Simulation summary

CuPt (110) surface (space group P4/mmm, No. 123), slab thickness = 7.8 Å by PBE → calculated electronic band gap 0.00 eV
α-MoSi₂ (001) surface (space group I4/mmm, No. 139), slab thickness = 3.9 Å by LDA → density of states N(E) averaged over approximately E_F ± 0.2 eV 1.124 states/eV per atom
quartz-type GeO₂ (0001) surface, slab thickness = 11.3 Å by LDA → avg. NN distance r_NN 1.738 Å, film thickness measured between the outermost atomic centers 9.045 Å, separation of the closest pair of atoms 1.718 Å
rock-salt ScP (space group Fm3̄m, No. 225), substitutional Zr on the Sc site (Zr_Sc), 1 of 16 replaced by PBEsol → calculated electronic gap between occupied and empty levels 0.000 eV
ordered In₀.₂₅Ga₀.₇₅Te (space group I4̄2m, No. 121) by MACE-MPA-0 (machine-learned potential) (remark: doubtful: the cell and its end members may not have kept one structure) → formation energy referenced to the I4/mcm phases of InTe and GaTe 31.84 meV atom⁻¹
MnCo₃ (space group Pm3̄m, No. 221) by PBEsol (remark: doubtful) → lattice constant a 3.425 Å, density ρ 9.580 g/cc, avg. NN distance r_NN 2.422 Å, separation of the closest pair of atoms 2.422 Å
SrPtZnGa (space group R3m, No. 160) by PBEsol (remark: without LO-TO splitting) → highest Γ-point phonon frequency 213 1/cm
ordered Hf₀.₅Zr₀.₅O₂ (010) surface (space group P2₁/m, No. 11), slab thickness = 7.2 Å by PBE → avg. NN distance r_NN 2.021 Å, film thickness measured between the outermost atomic centers 5.693 Å, separation of the closest pair of atoms 2.004 Å